DFT results

According to PBE0-D3(BJ), gaseous TaF5(C2H4) has a shortest Ta-F distance, centre to ligand of 1.834 angstrom, a longest Ta–F coordination distance at the Ta center of 1.878 angstrom, a distance from the central Ta to the ligand C atom of 2.863 angstrom, an intrinsic atomic orbital partial charge on the central tantalum of 2.22 e and a net atomic charge of the central tantalum atom by Bader partitioning of 3.23 e.

According to ωB97X-D3(BJ), gaseous TaF5(thf)⁻ (doublet, anion of: pentafluoro(tetrahydrofuran)tantalum) has a shortest Ta–F bond length (central atom to ligand) of 1.925 angstrom, a longest center-to-ligand Ta–F distance of 2.019 angstrom, a r(Ta-O) of 2.292 angstrom, a smallest F–Ta–F bond angle of 88 degrees, a widest F–Ta–F angle of 174 degrees and a smallest F–Ta–O valence angle of 80 degrees.

According to ωB97X-D3(BJ), gaseous TaF4Cl⁻ (doublet, anion of: chlorotetrafluorotantalum) has a shortest Ta–F bond length (central atom to ligand) of 1.899 angstrom, a longest center-to-ligand Ta–F distance of 1.977 angstrom, a r(Ta-Cl) of 2.450 angstrom, a smallest Cl–Ta–F valence angle of 89 degrees, a largest angle subtended at Ta by Cl and F of 177 degrees and a smallest F–Ta–F bond angle of 88 degrees.

At the ωB97X-D3(BJ) level, gaseous TaF5(NHMe2)⁺ (doublet, in loosely held pieces, cation of: (dimethylamine)pentafluorotantalum) shows a minimum interatomic separation between Ta and F of 1.841 angstrom and a r(Ta-N) of 4.675 angstrom.

According to ωB97X-D3(BJ), gaseous TaF5(thf)⁺ (doublet, in loosely held pieces, cation of: pentafluoro(tetrahydrofuran)tantalum) has a minimum interatomic separation between Ta and F of 1.838 angstrom and a r(Ta-O) of 4.363 angstrom.

According to ωB97X-D3(BJ), gaseous TaF4(OiPr) (name: tetrafluoro(isopropoxo)tantalum) has a shortest Ta–F bond length (central atom to ligand) of 1.877 angstrom, a longest center-to-ligand Ta–F distance of 1.893 angstrom, a r(Ta-O) of 1.820 angstrom, a smallest F–Ta–F bond angle of 86 degrees, a widest F–Ta–F angle of 161 degrees and a smallest F–Ta–O valence angle of 99 degrees.

At the PBE0-D3(BJ) level, gaseous TaF4(NCO) shows a shortest Ta-F distance, centre to ligand of 1.846 angstrom, a longest Ta–F coordination distance at the Ta center of 1.876 angstrom, a distance from the central Ta to the ligand N atom of 1.934 angstrom, an intrinsic atomic orbital partial charge on the central tantalum of 2.16 e and a net atomic charge of the central tantalum atom by Bader partitioning of 3.19 e.

At the ωB97X-D3(BJ) level, gaseous TaF5(PMe3)⁺ (doublet, in loosely held pieces, cation of: pentafluoro(trimethylphosphine)tantalum) shows a minimum interatomic separation between Ta and F of 1.841 angstrom and a r(Ta-P) of 5.094 angstrom.

At the ωB97X-D3(BJ) level, gaseous TaF5(OMe2)⁻ (doublet, anion of: (dimethyl ether)pentafluorotantalum) shows a shortest Ta–F bond length (central atom to ligand) of 1.925 angstrom, a longest center-to-ligand Ta–F distance of 2.015 angstrom, a r(Ta-O) of 2.309 angstrom, a smallest F–Ta–F bond angle of 90 degrees, a widest F–Ta–F angle of 176 degrees and a smallest F–Ta–O valence angle of 78 degrees.

At the ωB97X-D3(BJ) level, gaseous TaF5(PMe3)⁻ (doublet, anion of: pentafluoro(trimethylphosphine)tantalum) shows a shortest Ta–F bond length (central atom to ligand) of 1.933 angstrom, a longest center-to-ligand Ta–F distance of 2.001 angstrom, a r(Ta-P) of 2.563 angstrom, a smallest F–Ta–F bond angle of 88 degrees, a widest F–Ta–F angle of 177 degrees and a smallest F–Ta–P valence angle of 77 degrees.

According to PBE0-D3(BJ), gaseous TaF4(OH) has a shortest Ta-F distance, centre to ligand of 1.850 angstrom, a longest Ta–F coordination distance at the Ta center of 1.885 angstrom, a distance from the central Ta to the ligand O atom of 1.867 angstrom, an intrinsic atomic orbital partial charge on the central tantalum of 2.20 e and a net atomic charge of the central tantalum atom by Bader partitioning of 3.21 e.

At the PBE0-D3(BJ) level, gaseous TaF5(py) (py: pyridine) shows a shortest Ta-F distance, centre to ligand of 1.853 angstrom, a longest Ta–F coordination distance at the Ta center of 1.883 angstrom, a distance from the central Ta to the ligand N atom of 2.300 angstrom, an intrinsic atomic orbital partial charge on the central tantalum of 2.19 e and a net atomic charge of the central tantalum atom by Bader partitioning of 3.26 e.